[RPBE//r2SCAN+rVV10] NiCl₂ (101̄4), ligand transfer Cl* + Al(CH3)3 → CH3* + AlCl(CH3)2, which hands CH3 to a top Ni atom (originally bonded to 5 Cl), lateral cell area of 1.44 nm² (remark: not checked against measurements; its electronic state is in doubt; the product has a lower form): ΔEr from isolated reactants to desorbed products = 0.07 eV
[rev-vdW-DF2] reaction CHCHCHCHCC* + O* → CCHCHCHCC* + OH* on the Mo(111) surface (remark: not checked against measurements): reaction energy relative to isolated adsorbed species, without coadsorbate interactions = -0.03 eV